Calculated properties

aqueous conversion of [Pb(HPO4)(H2O)3] (distorted pyramidal, with the ion at the apex, singlet, ligand bound by 1 phosphoryl O, protonated at phosphoryl O) to [Pb(HPO4)(H2O)4] (square pyramidal, singlet, ligand bound by 1 phosphoryl O, protonated at phosphoryl O), balanced by liquid water; ligand, in any protonation state: phosphate by LC-ωPBE-D3(BJ)/SMD//B3LYP-D4 with no outer waters (remark: not checked against measurements) → standard Gibbs energy change at 25 °C 14.6 kJ/mol
aqueous conversion of [Ru(OH)4(H2O)2] (octahedral, triplet) to [Ru(OH)4(H2O)] (trigonal bipyramidal, singlet), equation balanced using liquid H2O by ωB97M-V/SMD//B3LYP-D4 with no outer waters (remark: not checked against measurements) → standard Gibbs energy change at 25 °C -3.7 kJ/mol
aqueous conversion of [NbO(O2)(OH)2(H2O)2]⁻ (distorted pentagonal bipyramidal, singlet, ligand bound by 2 O) to [NbO(O2)(OH)2]⁻ (trigonal bipyramidal, singlet, ligand bound by 2 O), balanced by liquid water; ligand, in any protonation state: peroxide by r2SCAN-D4/SMD//B3LYP-D4 with no outer waters (remark: not checked against measurements) → standard Gibbs energy change at 25 °C -12.2 kJ/mol
aqueous conversion of [Ti(NH2O)(OH)3(H2O)] (roughly octahedral, singlet, ligand bound by 1 O on N and 1 amine N) to [Ti(NH2O)(OH)3(H2O)2] (pentagonal bipyramidal, singlet, ligand bound by 1 O on N and 1 amine N), balanced by liquid water; ligand, in any protonation state: hydroxylamine by r2SCAN-D4/SMD//B3LYP-D4 with no outer waters (remark: not checked against measurements) → standard Gibbs energy change at 25 °C 15.0 kJ/mol
the aqueous conversion of [Zn(C5H8NO2)(H2O)4]⁺ (octahedral, singlet, ligand bound by 1 amine N and 1 carboxyl O) to [Zn(C5H8NO2)(H2O)2]⁺ (tetrahedral, singlet, ligand bound by 1 amine N and 1 carboxyl O), balanced by liquid water; ligand, in any protonation state: L-prolinate by LC-ωPBE-D3(BJ)/SMD//B3LYP-D4 with no outer waters (remark: not checked against measurements) → standard Gibbs energy change at 25 °C 6.3 kJ/mol
aqueous conversion of [Ta(NH2O)(OH)4(H2O)] (distorted pentagonal bipyramidal, singlet, ligand bound by 1 O on N and 1 amine N) to [Ta(NH2OH)(OH)5] (octahedral, singlet, ligand bound by 1 O on N, protonated at amine N), balanced by liquid water; ligand, in any protonation state: hydroxylamine by r2SCAN-D4/SMD//B3LYP-D4 with no outer waters (remark: not checked against measurements) → standard Gibbs energy change at 25 °C 12.7 kJ/mol
aqueous conversion of [La(C2H6O7P2)(H2O)6]⁺ (square antiprismatic, singlet, ligand bound by 2 phosphoryl O, protonated at alcohol O and phosphoryl O ×2) to [La(C2H6O7P2)(H2O)7]⁺ (capped square antiprismatic, singlet, ligand bound by 2 phosphoryl O, protonated at alcohol O and phosphoryl O ×2), balanced by liquid water; ligand, in any protonation state: 1-hydroxyethane-1,1-diphosphonate by r2SCAN-D4/SMD//B3LYP-D4 with no outer waters (remark: not checked against measurements) → standard Gibbs energy change at 25 °C -1.4 kJ/mol
aqueous conversion of [Pb(HO2)(H2O2)(OH)(H2O)] (seesaw, singlet, ligand bound by 1 O and 1 OH, protonated at O ×2 and coordinated O) to [Pb(HO2)2(H2O)2] (seesaw, singlet, ligand bound by 2 O, protonated at O ×2), balanced by liquid water; ligand, in any protonation state: peroxide by ωB97M-V/SMD//B3LYP-D4 with 12 explicit outer waters and a learned potential's vibrations (remark: not checked against measurements; unsure by about 10 kJ/mol) → standard Gibbs energy change at 25 °C 4.0 kJ/mol
aqueous conversion of [Ni(C3H6NO3)(H2O)4]⁺ (octahedral, triplet, ligand bound by 1 amine N and 1 carboxyl O, protonated at alcohol O) to [Ni(C3H6NO3)(H2O)3]⁺ (octahedral, triplet, ligand bound by 1 alcohol OH, 1 amine N and 1 carboxyl O, protonated at coordinated alcohol O), balanced by liquid water; ligand, in any protonation state: L-serinate by PBE0-D3(BJ)/SMD//B3LYP-D4 with no outer waters (remark: not checked against measurements) → standard Gibbs energy change at 25 °C 0.2 kJ/mol
aqueous conversion of C4H7NO4 (singlet, closed by a hydrogen bond from an acidic OH to another of its oxygens, protonated at amine N and carboxyl O) to C4H7NO4 (singlet, protonated at amine N and carboxyl O), ligand, in any protonation state: L-aspartate by ωB97M-V/SMD//B3LYP-D4 with 12 explicit outer waters and a learned potential's vibrations (remark: not checked against measurements; unsure by about 10 kJ/mol) → standard Gibbs energy change at 25 °C 0.0 kJ/mol
the aqueous conversion of [CrO2(O2)(OH)]⁻ (roughly trigonal bipyramidal, singlet, ligand bound by 2 O) to [CrO3(HO2)]⁻ (tetrahedral, singlet, ligand bound by 1 O, protonated at O), balanced by liquid water; ligand, in any protonation state: peroxide by LC-ωPBE-D3(BJ)/SMD//B3LYP-D4 with no outer waters (remark: not checked against measurements) → standard Gibbs energy change at 25 °C 11.6 kJ/mol
aqueous conversion of [Ba(C3H2O4)(H2O)6] (distorted dodecahedral, singlet, ligand bound by 2 carboxyl O) to [Ba(C3H2O4)(H2O)6] (capped square antiprismatic, singlet, ligand bound by 3 carboxyl O), ligand, in any protonation state: malonate by r2SCAN-D4/SMD//B3LYP-D4 with no outer waters (remark: not checked against measurements) → standard Gibbs energy change at 25 °C 9.9 kJ/mol
the aqueous conversion of [TaF2(OH)4]⁻ (octahedral, singlet) to [TaOF2(OH)2(H2O)]⁻ (octahedral, singlet), balanced by liquid water by LC-ωPBE-D3(BJ)/SMD//B3LYP-D4 with no outer waters (remark: not checked against measurements) → standard Gibbs energy change at 25 °C 2.5 kJ/mol
the aqueous conversion of [Ru(C6H6O7)(H2O)4]⁺ (octahedral, doublet, ligand bound by 1 alcohol O and 1 carboxyl O, protonated at carboxyl O ×2) to [Ru(C6H6O7)(H2O)3]⁺ (octahedral, doublet, ligand bound by 1 alcohol O and 2 carboxyl O, protonated at carboxyl O ×2), balanced by liquid water; ligand, in any protonation state: citrate by ωB97M-V/SMD//B3LYP-D4 with no outer waters (remark: not checked against measurements) → standard Gibbs energy change at 25 °C -9.6 kJ/mol
aqueous conversion of [Ag(C2O4)(H2O)2]⁻ (roughly tetrahedral, singlet, ligand bound by 2 carboxyl O) to [Ag(C2O4)(H2O)]⁻ (trigonal planar, singlet, ligand bound by 2 carboxyl O), balanced by liquid water; ligand, in any protonation state: oxalate by ωB97M-V/SMD//B3LYP-D4 with no outer waters (remark: not checked against measurements) → standard Gibbs energy change at 25 °C -4.5 kJ/mol
aqueous conversion of [CrO2(O2)(H2O)] (roughly trigonal bipyramidal, singlet, ligand bound by 2 O) to [CrO2(O2)(H2O)2] (trigonal prismatic, singlet, ligand bound by 2 O), balanced by liquid water; ligand, in any protonation state: peroxide by r2SCAN-D4/SMD//B3LYP-D4 with no outer waters (remark: not checked against measurements) → standard Gibbs energy change at 25 °C 16.6 kJ/mol
aqueous conversion of [VOCl2(OH)(H2O)2] (distorted octahedral, singlet) to [VOCl2(OH)] (tetrahedral, singlet), equation balanced using liquid H2O by r2SCAN-D4/SMD//B3LYP-D4 with no outer waters (remark: not checked against measurements) → standard Gibbs energy change at 25 °C -2.2 kJ/mol
aqueous conversion of [Zn(H3SiO4)2(H2O)3] (trigonal bipyramidal, singlet, ligand bound by 2 O, protonated at O ×6) to [Zn(H3SiO4)2(H2O)2] (tetrahedral, singlet, ligand bound by 2 O, protonated at O ×6), balanced by liquid water; ligand, in any protonation state: silicate by LC-ωPBE-D3(BJ)/SMD//B3LYP-D4 with no outer waters (remark: not checked against measurements) → standard Gibbs energy change at 25 °C -5.8 kJ/mol
aqueous conversion of [CaF(H2O)7]⁺ (dodecahedral, singlet) to [CaF(H2O)5]⁺ (octahedral, singlet), equation balanced using liquid H2O by PBE0-D3(BJ)/SMD//B3LYP-D4 with no outer waters (remark: not checked against measurements) → standard Gibbs energy change at 25 °C -7.8 kJ/mol
aqueous conversion of [CoCl3(H2O)3] (octahedral, singlet) to [CoCl3(H2O)2] (trigonal bipyramidal, quintet), equation balanced using liquid H2O by r2SCAN-D4/SMD//B3LYP-D4 with no outer waters (remark: not checked against measurements) → standard Gibbs energy change at 25 °C -3.7 kJ/mol
aqueous conversion of [Ga(CH3N5)2(OH)2(H2O)2]⁺ (octahedral, singlet, ligand bound by 2 ring N, protonated at ring N ×2) to [Ga(CH3N5)2(OH)2(H2O)]⁺ (trigonal bipyramidal, singlet, ligand bound by 2 ring N, protonated at ring N ×2), balanced by liquid water; ligand, in any protonation state: 5-aminotetrazolate by LC-ωPBE-D3(BJ)/SMD//B3LYP-D4 with no outer waters (remark: not checked against measurements) → standard Gibbs energy change at 25 °C -10.7 kJ/mol
aqueous conversion of [As(C4H3O6)(OH)3]⁻ (octahedral, singlet, ligand bound by 2 alcohol O and 1 carboxyl O, protonated at carboxyl O) to [As(C4H4O6)(OH)4]⁻ (octahedral, singlet, ligand bound by 2 alcohol O, protonated at carboxyl O ×2), balanced by liquid water; ligand, in any protonation state: L-tartrate by PBE0-D3(BJ)/SMD//B3LYP-D4 with no outer waters (remark: not checked against measurements) → standard Gibbs energy change at 25 °C 11.1 kJ/mol
aqueous conversion of [In(C4H4O6)(OH)(H2O)2] (distorted octahedral, singlet, ligand bound by 1 alcohol OH and 2 carboxyl O, protonated at alcohol O and coordinated alcohol O) to [In(C4H4O6)(OH)(H2O)4] (octahedral, singlet, ligand bound by 1 carboxyl O, protonated at alcohol O ×2), balanced by liquid water; ligand, in any protonation state: L-tartrate by r2SCAN-D4/SMD//B3LYP-D4 with no outer waters (remark: not checked against measurements) → standard Gibbs energy change at 25 °C -4.4 kJ/mol
aqueous conversion of [Al(C6H13NO4)(OH)(H2O)4]²⁺ (octahedral, singlet, ligand bound by 1 carboxyl O, protonated at alcohol O ×2 and amine N) to [Al(C6H12NO4)(H2O)2]²⁺ (octahedral, singlet, ligand bound by 2 alcohol OH, 1 amine N and 1 carboxyl O, protonated at coordinated alcohol O ×2), balanced by liquid water; ligand, in any protonation state: bicinate by r2SCAN-D4/SMD//B3LYP-D4 with no outer waters (remark: not checked against measurements) → standard Gibbs energy change at 25 °C 1.6 kJ/mol
aqueous conversion of [Fe(NO3)2(H2O)4]⁺ (octahedral, sextet, ligand bound by 2 O) to [Fe(NO3)2(H2O)3]⁺ (pentagonal bipyramidal, sextet, ligand bound by 4 O), balanced by liquid water; ligand, in any protonation state: nitrate by r2SCAN-D4/SMD//B3LYP-D4 with no outer waters (remark: not checked against measurements) → standard Gibbs energy change at 25 °C -24.8 kJ/mol
aqueous conversion of [In(H2NSO3)(H2O)5]²⁺ (octahedral, singlet, ligand bound by 1 amide N) to [In(H2NSO3)(H2O)6]²⁺ (pentagonal bipyramidal, singlet, ligand bound by 1 amide N), balanced by liquid water; ligand, in any protonation state: sulfamate by r2SCAN-D4/SMD//B3LYP-D4 with no outer waters (remark: not checked against measurements) → standard Gibbs energy change at 25 °C 16.3 kJ/mol
the aqueous conversion of [Al(C2O4)(OH)(H2O)3] (octahedral, singlet, ligand bound by 2 carboxyl O) to [Al(C2O4)(OH)(H2O)2] (trigonal bipyramidal, singlet, ligand bound by 2 carboxyl O), balanced by liquid water; ligand, in any protonation state: oxalate by LC-ωPBE-D3(BJ)/SMD//B3LYP-D4 with no outer waters (remark: not checked against measurements) → standard Gibbs energy change at 25 °C 8.1 kJ/mol
aqueous conversion of [Sc(HO2)(H2O)5]²⁺ (distorted pentagonal bipyramidal, singlet, ligand bound by 1 O and 1 OH, protonated at coordinated O) to [Sc(HO2)(H2O)6]²⁺ (dodecahedral, singlet, ligand bound by 1 O and 1 OH, protonated at coordinated O), balanced by liquid water; ligand, in any protonation state: peroxide by ωB97M-V/SMD//B3LYP-D4 with no outer waters (remark: not checked against measurements) → standard Gibbs energy change at 25 °C 13.5 kJ/mol
the aqueous conversion of [Ga(NH2OH)(OH)(H2O)4]²⁺ (octahedral, singlet, ligand bound by 1 O on N, protonated at amine N) to [Ga(NH2OH)(OH)(H2O)3]²⁺ (trigonal bipyramidal, singlet, ligand bound by 1 O on N, protonated at amine N), balanced by liquid water; ligand, in any protonation state: hydroxylamine by LC-ωPBE-D3(BJ)/SMD//B3LYP-D4 with no outer waters (remark: not checked against measurements) → standard Gibbs energy change at 25 °C 19.0 kJ/mol
the aqueous conversion of [Cu(NH3)2(OH)(H2O)2]⁺ (square pyramidal, doublet) to [Cu(NH3)2(OH)(H2O)]⁺ (square planar, doublet), balanced by liquid water by r2SCAN-D4/SMD//B3LYP-D4 with no outer waters (remark: not checked against measurements) → standard Gibbs energy change at 25 °C -1.1 kJ/mol
the aqueous conversion of [Ru(C6H6NO6)(H2O)2] (octahedral, doublet, ligand bound by 1 amine N and 3 carboxyl O) to [Ru(C6H7NO6)(OH)(H2O)2] (octahedral, doublet, ligand bound by 1 amine N and 2 carboxyl O, protonated at carboxyl O), balanced by liquid water; ligand, in any protonation state: nitrilotriacetate by LC-ωPBE-D3(BJ)/SMD//B3LYP-D4 with no outer waters (remark: not checked against measurements) → standard Gibbs energy change at 25 °C 27.6 kJ/mol
aqueous conversion of [Mg(HO2)(OH)(H2O)4] (octahedral, singlet, ligand bound by 1 O, protonated at O) to [Mg(HO2)(OH)(H2O)3] (trigonal bipyramidal, singlet, ligand bound by 1 O, protonated at O), balanced by liquid water; ligand, in any protonation state: peroxide by ωB97M-V/SMD//B3LYP-D4 with 12 explicit outer waters and a learned potential's vibrations (remark: not checked against measurements; unsure by about 10 kJ/mol) → standard Gibbs energy change at 25 °C 10.0 kJ/mol